First-principles data

## solid Zn4(C5H9O)4(Et)4 (C5H9O has SMILES [O-]CC1CCC1), molecular crystal, space group I41/a, Z = 2 in the primitive cell
r2SCAN-D4//rev-vdW-DF2 results
remark: the same calculation in rev-vdW-DF2 missed its lab check on differences between like compounds; melting and decomposition are ignored; this method overstates metal-organics' vapor pressures, on average over tenfold
decimal logarithm of the saturated vapour pressure in Pa at 25 °C: -8.0
decimal logarithm of the saturated vapour pressure in Pa at 175 °C: 2.0
decimal logarithm of the saturated vapour pressure in Pa at 225 °C: 4.0
decimal logarithm of the saturated vapour pressure in Pa at 275 °C: 5.6
solid–vapour equilibrium temperature at 1 Torr: 451 K

## alpha-Al2O3 (space group R-3c), complex of Ga at the Al position and an interstitial Cu atom (Ga_Al–Cu_i), charge +2, spin 1/2, about C1 symmetry, nucleus: O with 1 Cu at 1.91 Å and 4 Al at 1.91 to 2.09 Å, 1.91 Å from the atom with the most spin
HSE06 results
oxygen-17 hyperfine interaction tensor eigenvalue closest to zero: -21.5 MHz
¹⁷O principal hyperfine coupling constant (middle by magnitude): -21.6 MHz
principal component of A(¹⁷O) with the largest absolute value: -70.4 MHz
core spin-polarisation contribution to A_iso(¹⁷O): 12.5 MHz

## bare RuAl(110), ordered monolayer of the sulfonic acid C12H26O3S (R-SO3H → RSO3* + ½ H2, R = dodecyl)
optB88-vdW on rev-vdW-DF2 geometries results
remark: not checked against measurements; r2SCAN+rVV10's magnetism here may be an artefact; a small difference, which magnifies errors
reaction energy per additional molecule as coverage goes from 3.19 to 3.99 nm⁻² (negative if favourable): -2.9 eV

## (010)-oriented YF3 surface, ligand transfer F* + Si(CH3)4 → CH3* + SiF(CH3)3, which hands CH3 to a top Y atom (originally bonded to 8 F), 1.66 nm² slab cell
r2SCAN+rVV10 results
Bader charge on the reacting Y atom in the transition state: 2.37 e
Bader charge on the reacting F atom in the transition state: -0.90 e
Bader charge on the reacting Si atom in the transition state: 2.94 e
Bader charge on the reacting C atom in the transition state: -0.53 e

## the reaction CH3CH2OH* → CH2CH2OH* + H* on Ru(0001) precovered with 0.6 cymene per nm², 1.59 nm² cell, cymene: p-cymene
rev-vdW-DF2 results
remark: this method missed its lab check on clean surfaces' barriers; any barrier to entering the layer is left out
ETS relative to the gas-phase reactant: -0.07 eV

## a-InGaZnO (In:Ga:Zn = 2:1:1), O atom (of a hydroxyl; neighbours Ga at 1.87 Å (which has 4 O), In at 2.17 Å (6 O); H at 0.983 Å; 0.98 Å from the defect) at interstitial H (charge +1; as a hydroxyl; nearest metals Ga at 2.3 Å, In at 2.6 Å, In at 2.8 Å, Ga at 3.1 Å and In at 3.2 Å)
HSE06 on r2SCAN geometries results
remark: such values missed their lab check; a learned potential made the glass; includes a lasting rearrangement of the glass
¹⁷O quadrupole coupling C_Q (eQV_zz/h): 6.57 MHz
ηQ: 0.66

## reaction N2H4* → 2 NH2* on Ir(111) precovered with 2.5 Me-amd per nm², 1.61 nm² cell, Me-amd: N,N'-dimethylacetamidinate
optB88-vdW//rev-vdW-DF2 results
remark: not checked against measurements
reaction energy with each species adsorbed separately: -0.91 eV

## perovskite CaTiO3 with 1 La for Ca and 1 Na for Ca in 8 formula units, lowest arrangement found, stress-free, space group Pm, pseudocubic axes a ≤ b ≤ c, single domain at 0 K and fixed strain
r2SCAN+rVV10 with PBEsol's Born charges and ε∞ results
remark: this method missed its lab check; the perovskite cell's tilts and polarity may come from its cation order; the cell is polar, so this may be a frozen ferroelectric's response; its force constants are noisier than usual; r2SCAN+rVV10 overestimates undoped CaTiO3's permittivity
directionally averaged static relative permittivity εr: 182
static relative permittivity along the a axis: 296
static dielectric constant along b: 157
static dielectric constant along c: 91.0